Simulation summary

transition-state theory on HSE06-D3(BJ)//r2SCAN+rVV10 gives the reaction [C2H5O]* + MoF6 → F* + [C2H5O]MoF5 at a full inhibitor layer of ethanol (bound by EtOH + OH* → C2H5O* + H2O; 5.4 per nm²) on OH-terminated amorphous Al2O3 (7.2 OH nm⁻²) (lateral cell area 1.11 nm², under 10 Pa of gas) (remark: not checked against measurements; a higher saddle may lie on the way; from a constrained structure, not a true saddle; one patch of a glass that a learned potential made; the slab has a lower form; with estimated vibrations) a log10 of the net rate per site in s⁻¹, ignoring competing reactions (250 °C) of -0.9, a log10 of the net rate per site in s⁻¹, ignoring competing reactions (400 °C) of -0.9 and a log10 of the net rate per site in s⁻¹, ignoring competing reactions (550 °C) of -1.0.

transition-state theory on r2SCAN+rVV10 predicts that the reaction Ti(NMe2)4 → Ti(NMe2)3* + NMe2* (Ti(NMe2)4 = tetrakis(dimethylamido)titanium) at a full inhibitor layer of acetylacetone (enol) (bound by Hacac → C5H7O2* + ½ H2; 2.5 per nm²), less one molecule per cell, on bare Ru(0001) (1.57 nm² cell, gas at 10 Pa) (remark: not checked against measurements; a product has no bond to the surface, and might desorb; from a constrained structure, not a true saddle; the inhibitors move aside, over an unknown barrier; the product can fall back, so it assumes a further step that takes 1 s; with estimated vibrations) has a log10 of the net rate per site in s⁻¹, ignoring competing reactions (150 °C) of -24.0, a log10 of the net rate per site in s⁻¹, ignoring competing reactions (250 °C) of -23.3 and a log10 of the net rate per site in s⁻¹, ignoring competing reactions (350 °C) of -22.8.

transition-state theory on ωB97M-V//r2SCAN+rVV10 gives the reaction N-H* + Hf(NMe2)4 → N-Hf(NMe2)3* + HNMe2 (Hf(NMe2)4 = tetrakis(dimethylamido)hafnium) at a full inhibitor layer of trichloro(propyl)silane (bound by Si(nPr)Cl3 + H* → SiC3H7Cl2* + HCl; 2.6 per nm²), less one molecule per cell, on amorphous Si3N4 with 4.3 NH2 and 4.3 NH per nm² (1.16 nm² cell, gas at 10 Pa) (remark: not checked against measurements; its edge-sharing tetrahedra may be unusually reactive; one patch of a glass that a learned potential made; the slab has a lower form; with estimated vibrations) a log10 of the net rate per site in s⁻¹, ignoring competing reactions (150 °C) of -11.7, a log10 of the net rate per site in s⁻¹, ignoring competing reactions (250 °C) of -10.8 and a log10 of the net rate per site in s⁻¹, ignoring competing reactions (350 °C) of -10.1.

transition-state theory on r2SCAN+rVV10 predicts that the reaction Mo(CO)6 → Mo(CO)5* + CO* at a full inhibitor layer of trimethoxy(propyl)silane (bound by Si(nPr)(OMe)3 → SiC5H13O2* + CH2O* + ½ H2; 2.0 per nm²) on bare Mo(110) slab (lateral cell area 1.54 nm², under 10 Pa of gas) (remark: not checked against measurements; from a constrained structure, not a true saddle; other bonds change too; the inhibitors move aside, over an unknown barrier; the top may be a constrained point on the way into the layer; with estimated vibrations) has a log10 of the net rate per site in s⁻¹, ignoring competing reactions (150 °C) of -5.4, a log10 of the net rate per site in s⁻¹, ignoring competing reactions (250 °C) of -4.4 and a log10 of the net rate per site in s⁻¹, ignoring competing reactions (350 °C) of -3.8.

transition-state theory on optB88-vdW//r2SCAN+rVV10 gives the reaction [C5HF6O2]* + Hf(NMe2)4 → NMe2* + [C5HF6O2]Hf(NMe2)3* (Hf(NMe2)4 = tetrakis(dimethylamido)hafnium) at a full inhibitor layer of hexafluoroacetylacetone (enol) (bound by Hhfac + OH* → C5HO2F6* + H2O; 2.5 per nm²) on amorphous HfO2 with 6.7 OH per nm² (1.19 nm² cell, gas at 10 Pa) (remark: not checked against measurements; from a constrained structure, not a true saddle; one patch of a glass that a learned potential made; the final products' energy is unknown; with estimated vibrations) a log10 of the net rate per site in s⁻¹, ignoring competing reactions (150 °C) of -39.1, a log10 of the net rate per site in s⁻¹, ignoring competing reactions (250 °C) of -32.9 and a log10 of the net rate per site in s⁻¹, ignoring competing reactions (350 °C) of -28.6.

transition-state theory on rev-vdW-DF2//r2SCAN+rVV10 predicts that the reaction C2H3O2* + H2 → AcOH + H* at a full inhibitor layer of acetic acid (bound by AcOH + OH* → C2H3O2* + H2O; 3.4 per nm²) on OH-terminated amorphous SiO2 (4.1 OH nm⁻²) (lateral cell area 1.45 nm², under 10 Pa of gas) (remark: r2SCAN+rVV10 missed its lab check on layers' densities and losses; one patch of a glass that a learned potential made; the loss may only thin the layer; the slab has a lower form) has a log10 of the net rate per site in s⁻¹, ignoring competing reactions (150 °C) of -17.5, a log10 of the net rate per site in s⁻¹, ignoring competing reactions (250 °C) of -13.8, a log10 of the net rate per site in s⁻¹, ignoring competing reactions (350 °C) of -11.2 and a log10 of the net rate per site in s⁻¹, ignoring competing reactions (450 °C) of -9.4.

transition-state theory on rev-vdW-DF2//r2SCAN+rVV10 predicts that the reaction [C2H5O]* + Hf(NMe2)4 → NMe2* + [C2H5O]Hf(NMe2)3 (Hf(NMe2)4 = tetrakis(dimethylamido)hafnium) at a full inhibitor layer of ethanol (bound by EtOH + OH* → C2H5O* + H2O; 4.1 per nm²) on OH-terminated amorphous TiO2 (4.1 OH nm⁻²) (lateral cell area 1.46 nm², under 10 Pa of gas) (remark: not checked against measurements; no saddle was found; one patch of a glass that a learned potential made; the adsorbed product is only the whole precursor, with a bridging ligand; the products lie above the transition state; with estimated vibrations) has a log10 of the net rate per site in s⁻¹, ignoring competing reactions (150 °C) of 3.9, a log10 of the net rate per site in s⁻¹, ignoring competing reactions (250 °C) of 3.8 and a log10 of the net rate per site in s⁻¹, ignoring competing reactions (350 °C) of 3.6.

transition-state theory on r2SCAN+rVV10 gives the reaction Si-H* + aniline → Si-NHPh* + H2 on Si0.5Ge0.5(100)-(2×1):H (1 H per dimer atom) (lateral cell area 1.22 nm², under 10 Pa of gas) (remark: this method missed its lab check on sticking probabilities; one random arrangement of the alloy) a log10 of the net rate per site in s⁻¹, ignoring competing reactions (150 °C) of -14.3, a log10 of the net rate per site in s⁻¹, ignoring competing reactions (250 °C) of -11.7, a log10 of the net rate per site in s⁻¹, ignoring competing reactions (350 °C) of -9.9 and a log10 of the net rate per site in s⁻¹, ignoring competing reactions (450 °C) of -8.5.

transition-state theory on r2SCAN+rVV10 predicts that the reaction [C6H5S]* + HfCp(NMe2)3 → NMe2* + [C6H5S]Hf(C5H5)(NMe2)2 (HfCp(NMe2)3 = (cyclopentadienyl)tris(dimethylamido)hafnium) at a full inhibitor layer of benzenethiol (bound by PhSH → C6H5S* + ½ H2; 5.4 per nm²), less one molecule per cell, on bare Cu(111) slab (lateral cell area 1.48 nm², under 10 Pa of gas) (remark: not checked against measurements; a higher saddle may lie on the way; a surface atom is drawn up, over an unknown barrier; an inhibitor lifts off the surface, over an unknown barrier; from a constrained structure, not a true saddle; the separated products may be too high; with estimated vibrations) has a log10 of the net rate per site in s⁻¹, ignoring competing reactions (150 °C) of -30.8, a log10 of the net rate per site in s⁻¹, ignoring competing reactions (250 °C) of -24.5 and a log10 of the net rate per site in s⁻¹, ignoring competing reactions (350 °C) of -20.1.

transition-state theory on r2SCAN+rVV10 gives the reaction Hf(MeCp)2Me(OMe) → Hf(MeCp)2(OMe)* + Me* (Hf(MeCp)2Me(OMe) = methoxo(methyl)bis(methylcyclopentadienyl)hafnium) at a full inhibitor layer of 3-hexyne (bound by hexyne → C6H9* + ½ H2; 3.4 per nm²) on bare W(110) slab (lateral cell area 1.48 nm², under 10 Pa of gas) (remark: not checked against measurements; a product has no bond to the surface, and might desorb; with estimated vibrations) a log10 of the net rate per site in s⁻¹, ignoring competing reactions (150 °C) of -32.0, a log10 of the net rate per site in s⁻¹, ignoring competing reactions (250 °C) of -26.9 and a log10 of the net rate per site in s⁻¹, ignoring competing reactions (350 °C) of -23.4.

transition-state theory on optB88-vdW//r2SCAN+rVV10 predicts that the reaction OH* + EtOH → OEt* + H2O (EtOH = ethanol) on OH-terminated amorphous Ta2O5 (4.7 OH nm⁻²) (lateral cell area 1.27 nm², under 10 Pa of gas) (remark: r2SCAN+rVV10 missed its lab check on sticking probabilities; one patch of a glass that a learned potential made; the slab has a lower form) has a log10 of the net rate per site in s⁻¹, ignoring competing reactions (150 °C) of 4.5, a log10 of the net rate per site in s⁻¹, ignoring competing reactions (250 °C) of 4.3, a log10 of the net rate per site in s⁻¹, ignoring competing reactions (350 °C) of 3.9 and a log10 of the net rate per site in s⁻¹, ignoring competing reactions (450 °C) of 3.4.

transition-state theory on r2SCAN+rVV10 gives the reaction O-H* + Hf(NMe2)4 → O-Hf(NMe2)3* + HNMe2 (Hf(NMe2)4 = tetrakis(dimethylamido)hafnium) at a full inhibitor layer of acetylacetone (enol) (bound by Hacac + OH* → C5H7O2* + H2O; 3.0 per nm²) on hydroxylated monoclinic ZrO2(-111), with 4.5 bridging OH per nm² (1.33 nm² cell, gas at 10 Pa) (remark: not checked against measurements; a higher saddle may lie on the way; an unconfirmed saddle; the separated products may be too high; with estimated vibrations) a log10 of the net rate per site in s⁻¹, ignoring competing reactions (150 °C) of -33.1, a log10 of the net rate per site in s⁻¹, ignoring competing reactions (250 °C) of -28.2 and a log10 of the net rate per site in s⁻¹, ignoring competing reactions (350 °C) of -24.8.

transition-state theory on rev-vdW-DF2//r2SCAN+rVV10 predicts that the reaction [C5H7O2]* + Ru(dmbd)(CO)3 → [C5H7O2]Ru(dmbd)(CO)2* + CO (Ru(dmbd)(CO)3 = tricarbonyl(2,3-dimethylbutadiene)ruthenium) at a full inhibitor layer of acetylacetone (enol) (bound by Hacac → C5H7O2* + ½ H2; 3.4 per nm²) on bare TiN(100) slab (lateral cell area 1.78 nm², under 10 Pa of gas) (remark: not checked against measurements; from a constrained structure, not a true saddle; its electronic state is in doubt; the final products' energy is unknown; with estimated vibrations) has a log10 of the net rate per site in s⁻¹, ignoring competing reactions (150 °C) of -65.3, a log10 of the net rate per site in s⁻¹, ignoring competing reactions (250 °C) of -53.5 and a log10 of the net rate per site in s⁻¹, ignoring competing reactions (350 °C) of -45.4.

transition-state theory on r2SCAN+rVV10 gives the reaction [C2H5O]* + Hf(NMe2)4 → NMe2* + [C2H5O]Hf(NMe2)3 (Hf(NMe2)4 = tetrakis(dimethylamido)hafnium) at a full inhibitor layer of ethanol (bound by EtOH + OH* → C2H5O* + H2O; 3.4 per nm²), less one molecule per cell, on a-MoO3 with 4.1 OH/nm² (Mo native oxide model) (lateral cell area 1.46 nm², under 10 Pa of gas) (remark: not checked against measurements; a higher saddle may lie on the way; a structure isn't fully relaxed; from a constrained structure, not a true saddle; one patch of a glass that a learned potential made; with estimated vibrations) a log10 of the net rate per site in s⁻¹, ignoring competing reactions (150 °C) of 3.4, a log10 of the net rate per site in s⁻¹, ignoring competing reactions (250 °C) of 4.1 and a log10 of the net rate per site in s⁻¹, ignoring competing reactions (350 °C) of 4.0.

transition-state theory on optB88-vdW//r2SCAN+rVV10 predicts that the reaction HfCl4 → HfCl3* + Cl* at a full inhibitor layer of acetylacetone (enol) (bound by Hacac + OH* → C5H7O2* + H2O; 2.5 per nm²) on disordered RuO2/Ru(0001) with 3.8 OH nm⁻², a stand-in for ruthenium's native oxide (lateral cell area 1.57 nm², under 10 Pa of gas) (remark: not checked against measurements; its electronic state is in doubt; one patch of a glass that a learned potential made; the product can fall back, so it assumes a further step that takes 1 s; with estimated vibrations) has a log10 of the net rate per site in s⁻¹, ignoring competing reactions (150 °C) of -1.2, a log10 of the net rate per site in s⁻¹, ignoring competing reactions (250 °C) of -1.0 and a log10 of the net rate per site in s⁻¹, ignoring competing reactions (350 °C) of -2.0.

transition-state theory on HSE06-D3(BJ)//r2SCAN+rVV10 gives the reaction C5H7O2* + H* → Hacac at a full inhibitor layer of acetylacetone (enol) (bound by Hacac + OH* → C5H7O2* + H2O; 2.8 per nm²) on Cu2O(100) with bridging OH at an areal density of 5.6/nm², standing in for copper's native oxide (1.43 nm² surface unit cell) (remark: r2SCAN+rVV10 missed its lab check on layers' densities and losses; its electronic state is in doubt; the saddle may be that of another motion) a log10 of the net rate per site in s⁻¹, ignoring competing reactions (150 °C) of -25.2, a log10 of the net rate per site in s⁻¹, ignoring competing reactions (250 °C) of -16.8, a log10 of the net rate per site in s⁻¹, ignoring competing reactions (350 °C) of -11.1 and a log10 of the net rate per site in s⁻¹, ignoring competing reactions (450 °C) of -7.1.